DFT results

[r²SCAN ΔSCF] c-indium(III) oxide, Cd substitutional on In, charge -1, on the In site with 6 O at 2.13 to 2.23 Å, atom: In with 6 O at 2.14 to 2.20 Å, 3.4 Å from the defect (remark: such values missed their lab check, which had only other elements): In 3d BE shift referenced to the same crystallographic site in the pristine host = -0.43 eV, In 3d core-level shift with respect to the site-averaged pristine bulk value = -0.47 eV, initial-state In 3d binding-energy shift with respect to the corresponding site in the pristine crystal = -0.43 eV, final-state relaxation contribution to the In 3d BE shift from the perfect-lattice value at the same site = 0.00 eV
[ωB97M-V//ωB97X-D3(BJ)] gas-phase unimolecular decomposition of the InOF cation to InF + O⁺ (remark: not checked against measurements): D(0 K) = 5.99 eV
[LAK ΔSCF on r²SCAN geometries] amorphous In-Ga-Zn oxide (In:Ga:Zn = 5:1:6), O atom (of a hydroxyl; neighbours Zn at 2.03 Å (which has 6 O), In at 2.16 Å (5 O); H at 0.968 Å; 0.97 Å from the defect) at interstitial H (charge -1; as a hydroxyl; nearest metals Zn at 2.5 Å, In at 2.6 Å, In at 2.6 Å, Ga at 2.7 Å and Zn at 2.9 Å) (remark: a learned potential made the glass; it may ionize in a larger cell; metals trap two of the electrons, and in HSE06 such forms are almost never as stable as charge +1; without the cell's charged background, about 0.2 eV higher per unit of positive charge): O 1s core-level binding energy shift relative to the O average in the defect-free film = 0.63 eV
[ωB97M-V/SMD//B3LYP-D4] the aqueous cleavage of the Si-Si bond of SiH2(OH)-SiH2PH2 (a cluster model of phosphorus-doped silicon) by OH⁻, 3 further explicit waters, etchant at 1 mol/L, associative path (remark: this method missed its lab check): relative electronic energy of the pre-reactive complex (separated reactants set to zero) = -77.9 kJ/mol, electronic energy of the first transition state (Si–O bond formation with 2 hydrogen transfers) with respect to the isolated reactants = -36.9 kJ/mol, first-intermediate (adduct) electronic energy relative to the free reactants = -61.4 kJ/mol, electronic energy at the second saddle point (breaking Si···Si bond) with the separated reactants taken as zero = -59.4 kJ/mol, ΔE_elec of INT2 (bond broken, new group on the center) vs. separated reactants = -89.8 kJ/mol, electronic energy of the third saddle point (H transfer) relative to the separated-reactant limit = -64.6 kJ/mol